First-principles data

rVV10 run on cubic HfZrAl4 (#216), neutral zirconium vacancy defect (Vac_Zr), 24-atom host supercell, chemical potentials taken from the elemental phases (remark: doubtful: it includes the strain energy of another functional's geometry) finished: energy of formation = 2.94 eV
DFT (PBEsol) run on cubic Y2RuNi (#225), neutral ruthenium vacancy defect (Vac_Ru), cell size N_atoms = 32 finished: near-Fermi-level density of states (DOS, window half-width ≈ 0.4 eV) = 0.600 states/eV per atom
r2SCAN meta-GGA run on tetragonal La2YPt2 (#127), neutral yttrium on the lanthanum site (Y_La), 30-atom host supercell, chemical potentials taken from the elemental phases finished: energy of formation = -0.10 eV
HSE06 hybrid DFT run on monoclinic Ti2TaW2Mo4 (#12), (100) slab, 6.4 Å thick film finished: calculated energy gap = 0.00 eV
N12 run on hexagonal BaSi2 (#191), barium-site calcium (Ca_Ba), 1-in-12 replacement finished: near-Fermi-level density of states (DOS, window half-width ≈ 0.4 eV) = 0.475 states/eV per atom
HSE06 hybrid DFT run on WIr3Co2, (110) thin film, slab thickness of about 8 Å, indexed in the ordered cell, Co atoms nearest the surface replaced with Cu finished: magnetization M = 0.56 μB per atom
DFT (PBEsol) run on tetragonal Y2CoAl (#123), aluminum-site germanium (Ge_Al), 1-in-8 replacement finished: near-Fermi-level density of states (DOS, window half-width ≈ 0.4 eV) = 0.589 states/eV per atom, spin polarization near the Fermi level = 1.38 %, total spin moment per cell = 5.104 μ_B, largest local magnetic moment (spin contribution) = 0.952 μ_B
r2SCAN meta-GGA run on fluorite-type PtAl2, aluminum-site chromium (Cr_Al), 1-in-16 replacement finished: substitution energy E_sub = 1.48 eV